Computed values

* x = 1.75 composition of a-SiOₓ modeled by Si40O70, reaction Si-Si + H2 → Si-H + H-Si of one molecule with one Si-Si bond, minimum over the sampled bonds of this type: PBE0-D3(BJ) on r²SCAN+rVV10 geometries (remark: the same calculation in r2SCAN+rVV10 missed its lab check on reaction energies; the glass is a bond-switching model) reaction energy ΔE referenced to the isolated molecule and the bare glass, negative if favorable -0.16 eV
* a-GaZnO (Ga:Zn = 1:1), O atom (bonded to 2 Ga and 1 Zn; 3.11 Å from the defect) at interstitial H (charge -1; as a hydroxyl; nearest metals Ga at 2.3 Å, Zn at 2.4 Å, Zn at 2.6 Å, Zn at 2.7 Å and Zn at 2.9 Å): DFT-r2SCAN (remark: not checked against measurements; a learned potential made the glass; metals trap two of the electrons; without the cell's charged background, about 0.2 eV higher per unit of positive charge; with the core hole its sign may differ) initial-state O 1s core-level binding energy shift relative to the O average in the defect-free film -0.04 eV, initial-state O 1s core-level binding energy shift relative to the same atom in the defect-free structure -0.12 eV
* 3C-silicon carbide, defect pair of a C-on-Si antisite and substitutional Al on the Si site (C_Si–Al_Si), 3C polytype, charge 0, spin 1/2, about Cs symmetry, nucleus: C with 4 Si at 1.88 to 1.89 Å, 2.98 Å from the atom with the most spin, mean of 2 alike: r²SCAN on HSE06 geometries integrated spin magnetization in the atom's Voronoi volume 0.052 electrons
* α-quartz germania in No. 152, As_i migration, path: the lowest for long-range travel, charge -1: DFT-HSE06 (remark: a rival form or path lies close; not checked against measurements) ΔVm (> 0 if the migration barrier rises under compression) 12.1 Å3, strain derivative of the migration barrier for biaxial strain in the (001) plane (tensile positive) -57 meV/%, min. dE_m/dε over orientations (uniaxial stress ∥ [100], tensile ε > 0) -70 meV/%, max. dE_m/dε over orientations (uniaxial stress ∥ [100], tensile ε > 0) 3 meV/%
* gaseous FeCp(CO)2, name: dicarbonyl(cyclopentadienyl)iron: G0W0@ωB97X-D3(BJ)//ωB97X-D3(BJ) (remark: not checked against measurements) vertical ionization energy from occupied level 7 (counted from the HOMO, degenerate levels as one) 9.5 eV, vertical ionization energy from occupied level 8 (counted from the HOMO, degenerate levels as one) 9.6 eV, vertical ionization energy from occupied level 9 (counted from the HOMO, degenerate levels as one) 10.0 eV, vertical ionization energy from occupied level 10 (counted from the HOMO, degenerate levels as one) 13.2 eV, vertical ionization energy from occupied level 11 (counted from the HOMO, degenerate levels as one) 13.5 eV, vertical ionization energy from occupied level 12 (counted from the HOMO, degenerate levels as one) 13.9 eV
* Ni(iPr-dad)2/N2H4 thermal ALD of Ni on Ni(111), doses: 10 Pa for 2 s then 100 Pa for 10 s, with 5 s purges, iPr-dad: 1,4-diisopropyl-1,4-diazabutadiene: a mean-field microkinetic model on rev-vdW-DF2 (worse than guessing on published processes) (remark: this model missed its lab check; the model has no sink for the precursor's carbon, so any that stays limits growth; saturation is unsure, as dense layers rebuild the surface; self-limited growth) net Ni GPC at 300 °C 1.1 atoms/nm², net Ni GPC at 400 °C 1.2 atoms/nm²
* monoclinic HfO2 in P21/c, Mg on Hf's site next to Sc on Hf's site, charge 0, spin 1/2, about C1 symmetry, nucleus: O with 1 O at 1.33 Å, 1 Sc at 2.28 Å, 1 Hf at 2.30 Å and 1 Mg at 2.44 Å, with the most spin: PBEsol on HSE06 geometries Fermi contact hyperfine coupling a_iso of ¹⁷O -22.4 MHz, ¹⁷O dipolar hyperfine coupling T (A∥ = a_iso + 2T) -63.2 MHz, integrated spin magnetization in the atom's Voronoi volume 0.364 electrons
* AlH(CH3)2 on Al/Co-terminated CoAl(110) with 6.6 preadsorbed CH3 per nm², in-plane cell area 0.91 nm²: optB88-vdW//rev-vdW-DF2 (remark: the same calculation in rev-vdW-DF2 missed its lab check on clean surfaces; the layer rearranges into a higher form than its reference, and a lower one may exist; an adsorbed state may be short-lived; it may split as it lands) shift in adsorption energy vs. the clean surface (positive if weaker) 0.77 eV
* unpassivated silicon (100) in the p(2×2) tilted-dimer structure, C atom (bonded to H, 2 C and Co; one of 4 alike) of intact adsorbed CoCp(CO)2, at a coverage of 0.85/nm²: r²SCAN ΔSCF on r²SCAN+rVV10 geometries (remark: not checked against measurements; partly dissociated, with a bond stretched by over 18%) initial-state part of the C 1s shift (relative to C bonded to H, 2 C and Co in gaseous CoCp(CO)2) 0.86 eV
* CH3C(CH2)OH adsorbed on the Ir(100) surface: detailed balance with unit sticking on RPBE//rev-vdW-DF2 (remark: the same calculation in rev-vdW-DF2 missed its lab check on binding energies) lg(k_des/s⁻¹) at T = 200 °C 12.3, lg(k_des/s⁻¹) at T = 300 °C 13.3, lg(k_des/s⁻¹) at T = 400 °C 14.0
* clean a-Al2O3, reaction AlCl3* + pyridine(g) → AlCl3(py)* (py = pyridine) at a top Al atom (originally bonded to 3 O), surface area of 1.11 nm² per cell: HSE06-D3(BJ)//r²SCAN+rVV10 (remark: not checked against measurements; a state may be metastable; one patch of a glass that a learned potential made) ΔE_uptake of the ligand -1.13 eV
* (101) surface of α-cristobalite SiO2 with a single-silanol density of 4.9 nm⁻², Al atom (in C4H10AlO3; bonded to O and C, and to 2 O of the surface) of the adsorbed product of the step O-AlEt2* + O3 → O-AlEt(OOOEt)* (earlier: AlEt3 monomer binds at O-H and loses Et as C2H6), at a coverage of 0.61/nm²: PBEsol ΔSCF on r²SCAN+rVV10 geometries (remark: its lab check passed, but had no case like this; its calibration, in a metal, may not carry over; the product may have lower forms) binding energy Eb of the aluminum 2p3/2 level with respect to the vacuum level of the surface without adsorbates (calibrated to one measured line) 79.27 eV
* the reaction Al(CH3)2Cl* → Al(CH3)2* + Cl* on Al-terminated Al3Ti(110) precovered with 10.0 Cl per nm², 1.4 nm² cell: harmonic transition-state theory on rev-vdW-DF2 (remark: this method missed its lab check on clean surfaces' barriers; the surface itself rearranges; the layer rearranges into a lower form than its reference; an adsorbed state may be short-lived; counts from the reactant's rearranged layer; may include a further rebuilding of the surface; may be too fast, as any rise to the separated fragments isn't counted; the reactant is unbound in this method, so this means little) log10 of the rate constant of the forward reaction in s⁻¹ at 200 °C 11.9, log10 of the rate constant of the forward reaction in s⁻¹ at 300 °C 12.0, log10 of the rate constant of the forward reaction in s⁻¹ at 400 °C 12.1
* reaction Ti(N(CH3)2)2Cl2* → Ti(CH3NCH2)(N(CH3)2)Cl2* + H* on Si-terminated C54-TiSi2(111) precovered with 8.8 Cl per nm², in-plane cell area 1.36 nm²: RPBE//rev-vdW-DF2 (remark: the barrier may be too high, as the path starts above the reactants' lowest state; the surface itself rearranges; counts from the reactant's rearranged layer; the top may be too high, as its layer is in a higher form than the reactant's; the search may have missed a lower arrangement of the layer; may include a further rebuilding of the surface) saddle-point energy with respect to the gaseous reactant 2.65 eV
* orthorhombic B4Nb3 in No. 71: DFT-r2SCAN (remark: not checked against measurements) ballistic conductance per unit area across the (111) plane 0.729 ×10¹⁵ S/m², orientation-averaged ballistic conductance per unit area 0.714 ×10¹⁵ S/m²
* Al2O3-covered, gallium-terminated GaAs(001), Ga dangling bond (backed by two As and one O) (charge -1; 0.1 Å into the GaAs from the interface; nearest its centre are Ga at 0.0 Å, O at 2.1 Å and As at 2.6 Å) in a stack: PBEsol on HSE06 geometries (remark: atoms' shifts narrowly missed their lab check; one small model of the interface) defect-induced initial-state Ga 2p CLS of a single atom at 3.8 Å from the centre of the defect -0.27 eV, defect-induced initial-state Al 2p CLS of a single atom at 3.8 Å from the centre of the defect -0.14 eV, defect-induced initial-state O 1s CLS of a single atom at 3.9 Å from the centre of the defect -0.20 eV, defect-induced initial-state Al 2p CLS of a single atom at 4.0 Å from the centre of the defect -0.14 eV
* beta-Ga2O3 in C2/m, Be on Ga's site next to a vacancy of O, on the Ga site with 4 O neighbours at a mean 1.84 Å and the O site with 3 Ga neighbours at a mean 1.91 Å, net spin 1 μB at charge 0 and 0 μB at charge -1, in a metastable form at charge -1: DD-r²SCAN (remark: one charge is never the lowest (negative U)) (−1/0) acceptor level above the valence band 4.60 eV, (−1/0) acceptor level below the conduction band 0.94 eV
* pseudomorphic Al0.25Ga0.75N on GaN(0001), Ga atom (bonded to 3 N at 1.93 to 1.94 Å; 2.0 Å from the defect's centre; 4.2 Å into the GaN from the interface at the N face (000-1) of GaN) at an N vacancy (charge +1; 3.6 Å into the GaN from the interface at the N face (000-1) of GaN) in a stack: r²SCAN ΔSCF on HSE06 geometries (remark: atoms' shifts narrowly missed their lab check; one small model of the interface; the alloy is an ordered stand-in) Ga 2p core-level shift relative to the same atom in the defect-free structure 0.54 eV
* perovskite BaZrO3 with 2 Al for Zr and 1 O vacancy in 8 formula units, lowest arrangement found, stress-free, space group Amm2, pseudocubic axes a ≤ b ≤ c: DFT (LDA) (remark: not checked against measurements; includes local shifts around the defects) mean polar off-centring of zirconium along the a axis 0.003 Å, b component of the average Zr polar displacement 0.003 Å, mean Zr polar displacement along the c axis 0.000 Å, ionic polarization P_ion (nominal charges) 0.3 μC/cm2
* CH3NHCH2CH2N(CH3)CH3* on Al-terminated Ni2Al3(10-11): r²SCAN+rVV10//rev-vdW-DF2 (remark: the same calculation in rev-vdW-DF2 missed its lab check) adsorption energy (negative values indicate binding) -2.00 eV, ΔEf (vs. CH4(g), NH3(g), H2(g)) 3.61 eV
* polar orthorhombic (Pca21) Hf0.5Zr0.5O2 with Sr on 3.12% of the cation sites and compensating vacancies on 1.56% of the O sites, clamped to the polar phase's (001) plane at -3% biaxial strain, in its own lowest orientation, one quasi-random Zr16Hf15SrO63 cell: DFT-PBEsol (remark: not checked against measurements) shortest cell edge in the pseudocubic setting 4.889 Å, intermediate edge length of the pseudocubic cell 5.095 Å, longest pseudocubic axis 5.312 Å
* reactant complex of the gas-phase insertion Ti(N(CH3)2)2Cl2 + SiF2 → Ti(N(CH3)2)2(SiClF2)Cl, S = 0: r²SCAN-D4//ωB97X-D3(BJ) (remark: not checked against measurements) relative enthalpy ΔH at 298 K (isolated reactants taken as zero) -38.2 kJ/mol
* amorphous In-Zn oxide (In:Zn = 1:3), Zn atom (with a share of the trapped electrons; neighbours O at 1.88, 1.91 and 1.94 Å; nearest metal Zn at 2.80 Å; 2.42 Å from the defect) at an O vacancy (charge 0; the missing O was bonded to 2 In and 2 Zn; nearest metals Zn at 1.8 Å, In at 2.2 Å, In at 2.2 Å, Zn at 2.4 Å and Zn at 3.1 Å): LAK ΔSCF on r²SCAN geometries (remark: not checked against measurements; a learned potential made the glass; it may ionize in a larger cell) XPS chemical shift ΔEb of the Zn 2p level relative to its mean in the defect-free film 0.40 eV
* gaseous LaCp2H, name: bis(cyclopentadienyl)hydridolanthanum: binary-encounter-Bethe (BEB) theory on Hartree-Fock orbitals with an ωB97M-V threshold (remark: not checked against measurements) peak value of the total electron ionisation cross-section Q_ion 27.7 Å², electron energy at the ionization cross section maximum 70 eV
* the aqueous reaction H2O2 + In(OH)2(NHInCl2(H2O))(H2O) → InCl2(OOH)(H2O) + In(OH)2(NH2)(H2O), undissociated molecules at 1 mol/L in pure water, no explicit solvent: DLPNO-CCSD(T)/CBS//B3LYP-D4 plus ωB97M-V/SMD solvation (remark: checked against only a few measurements) change in Gibbs energy on reaction at 25 °C 17.1 kJ/mol
* tetragonal pentatungsten trisilicide in No. 140, W5Si3 prototype, [110] tensile loading, all other stresses zero: DFT-r2SCAN (remark: past the first instability in r2SCAN) ΔV/V0 at 12.5% tensile strain 5.5 %, ΔV/V0 at 15% tensile strain 6.6 %, ΔV/V0 at 17.5% tensile strain 7.7 %, ΔV/V0 at 20% tensile strain 9.0 %
* Ir(CH2CHCH2)(CH2CCH2)* on Si-terminated IrSi(011) (b < a < c) at a preadsorbed Si coverage of 15.3 nm⁻², in-plane cell area 1.57 nm²: optB88-vdW//rev-vdW-DF2 (remark: the same calculation in rev-vdW-DF2 missed its lab check on clean surfaces; the surface itself rearranges; the layer is metastable; it binds differently on the clean surface) shift in adsorption energy vs. the clean surface (positive if weaker) -0.89 eV
* clean Cu2O(111), Cl atom (bonded to Cu of the surface) of reacted SiMe3Cl (split into C3H9Si (on Cu and O) and Cl (on Cu)), at a coverage of 0.81/nm²: r²SCAN ΔSCF on r²SCAN+rVV10 geometries (remark: not checked against measurements; another termination may be more stable; the surface is metastable, as it has a lower form; includes a rearrangement of the slab; other products may be lower) ΔBE(Cl 2p3/2) relative to gas-phase (CH3)3SiCl (Cl bonded to Si) -2.20 eV, initial-state part of the Cl 2p3/2 shift (relative to Cl bonded to Si in gaseous SiMe3Cl) 0.09 eV, final-state (screening) part of the Cl 2p3/2 shift (relative to Cl bonded to Si in gaseous SiMe3Cl) -2.29 eV
* A-type lanthana, defect pair of substitutional Si on the La site and substitutional N on the O site (Si_La–N_O), defect charge +2, O site with CN = 4, C1 point symmetry: PBEsol at r²SCAN's lattice average Si–O bond length over 3 bonds to the defect Si 1.678 Å, d(N–O) at the defect 1.506 Å
* wurtzite GaN in P63mc, Ca on Ga's site next to a vacancy of N, charge +1, spin 1/2, about Cs symmetry, nucleus: N with 4 Ga at 1.90 to 1.97 Å, 1.9 Å from the atom with the most spin, mean of 2 alike: r²SCAN on HSE06 geometries e²Qq/h (¹⁴N) 0.77 MHz, integrated spin magnetization in the atom's Voronoi volume 0.034 electrons
* insertion reaction GeCl4 + SiHCl → GeCl3SiHCl2 in the gas phase: ωB97X-D3(BJ) change in entropy from reactants to products at 298 K and 1 bar -151.3 J/(mol K), zero-point energy correction to the reaction enthalpy 10.6 kJ/mol
* amorphous multicomponent oxide with In, Ga and Zn cations in a mole ratio of 1:4:1, O atom (bonded to 1 In and 2 Ga; 2.64 Å from the defect) at interstitial H (charge +1; as a hydroxyl; nearest metals Zn at 2.4 Å, Ga at 2.5 Å, Ga at 2.5 Å, In at 2.7 Å and In at 2.8 Å): DFT-r2SCAN (remark: such values missed their lab check; a learned potential made the glass) nuclear quadrupole coupling constant C_Q of ¹⁷O 5.51 MHz, ηQ 0.17